Computed values

SbNO (Cc), +1% biaxial strain in the (001) plane, other dimensions held | PET-OMat-S (machine-learned potential) | lowest optical phonon at the zone centre (negative if imaginary) 137.7 cm⁻¹
wurtzite MgSe (P63mc), -3% biaxial strain in the (10-10) plane | BLYP | lowest optical phonon at the zone centre (negative if imaginary) 57.08 cm⁻¹
Ti6PtAl2 (No. 189) | DFT (r2SCAN) | lowest optical phonon at the zone centre (negative if imaginary) 112.0 cm⁻¹
Zn5S4Te (No. 119) | DFT (r2SCAN) | lowest optical phonon at the zone centre (negative if imaginary) 52.16 cm⁻¹ | mean lattice thermal conductivity at 300 K 12.53 W/(m K) | lattice thermal conductivity across the c axis at 300 K 14.82 W/(m K) | mean lattice thermal conductivity at 300 K with a single isotope of each element 13.14 W/(m K)
LiTlTiF6 (P312) | DFT (r2SCAN) | lowest optical phonon at the zone centre (negative if imaginary) 50.84 cm⁻¹
SrMgCd2Zn2 (No. 164) | PET-OMAD-S (machine-learned potential) | lowest optical phonon at the zone centre (negative if imaginary) 60.47 cm⁻¹
LiHfRhPb (No. 216) | DFT (PBEsol) | lowest optical phonon at the zone centre (negative if imaginary) 130.7 cm⁻¹ | mean electronic relative permittivity 19.18 | long-wavelength refractive index (mean over directions) 4.380 | birefringence (extraordinary less ordinary index) 0.000
Ga3AlAs2Sb2 (No. 25), (100) in-plane biaxial strain of +1.6%, no out-of-plane cell relaxation | MACE-MPA-0+D3(BJ) (machine-learned potential) | lowest optical phonon at the zone centre (negative if imaginary) 53.21 cm⁻¹
Li2BaSiS4 (No. 121) | DFT (r2SCAN) | lowest optical phonon at the zone centre (negative if imaginary) 95.44 cm⁻¹ | mean electronic relative permittivity 4.271 | long-wavelength refractive index (mean over directions) 2.067 | birefringence (extraordinary less ordinary index) 0.017
TlInS (No. 63) | PET-MAD-S 1.6 (machine-learned potential) | lowest optical phonon at the zone centre (negative if imaginary) 29.62 cm⁻¹
CaIr3B (No. 221) | HSEsol | lowest optical phonon at the zone centre (negative if imaginary) 83.23 cm⁻¹
caesium hexafluoroosmate(V) (No. 148) | DFT (r2SCAN) | lowest optical phonon at the zone centre (negative if imaginary) 65.48 cm⁻¹
MoNiCuAl (No. 216) | EAM (force field) | lowest optical phonon at the zone centre (negative if imaginary) 162.3 cm⁻¹
Y2BiO2 (I4/mmm) | DFT (r2SCAN) | lowest optical phonon at the zone centre (negative if imaginary) 58.64 cm⁻¹
Sc2AlGa (P4/mmm) | PET-OMAD-S (machine-learned potential) | lowest optical phonon at the zone centre (negative if imaginary) 60.86 cm⁻¹
LiNaAg2Se2 (No. 164) | PET-OMAD-S (machine-learned potential) | lowest optical phonon at the zone centre (negative if imaginary) 35.77 cm⁻¹
ZrV4W (No. 216) | hybrid DFT (HSE06) | lowest optical phonon at the zone centre (negative if imaginary) 155.8 cm⁻¹
HfSn2O6 (No. 162), under uniaxial strain of +1.2% in the [0001] direction | DFT (LDA) | lowest optical phonon at the zone centre (negative if imaginary) 84.35 cm⁻¹
ZnHfN2 (No. 122) | PET-OMat-S (machine-learned potential) | lowest optical phonon at the zone centre (negative if imaginary) 128.7 cm⁻¹ | mean lattice thermal conductivity at 300 K 17.23 W/(m K) | lattice thermal conductivity across the c axis at 300 K 16.46 W/(m K) | lattice thermal conductivity along the c axis at 300 K 18.75 W/(m K) | mean lattice thermal conductivity at 300 K with a single isotope of each element 18.05 W/(m K)
Zr2SnS2Se4 (No. 156), under uniaxial strain of -2.4% in the [11-20] direction | rVV10 | lowest optical phonon at the zone centre (negative if imaginary) 21.19 cm⁻¹
Ge3Si3C2 (No. 25) | HSE12s | lowest optical phonon at the zone centre (negative if imaginary) 96.26 cm⁻¹
Co4Rh (No. 87), biaxially strained by -1% in the (001) plane | DFT (PBEsol) | lowest optical phonon at the zone centre (negative if imaginary) 168.3 cm⁻¹
Pt8Pd2ZnHg (No. 139) | DFT (PBEsol) | lowest optical phonon at the zone centre (negative if imaginary) 46.01 cm⁻¹
Cs2AgAs (No. 63) | DFT (r2SCAN) | lowest optical phonon at the zone centre (negative if imaginary) 36.96 cm⁻¹ | mean electronic relative permittivity 6.168 | long-wavelength refractive index (mean over directions) 2.484